Task: estimate the r²SCAN result for Y6GaSe5 (C2/m).
Answer: interband ε2 averaged over 800–2500 nm 6.0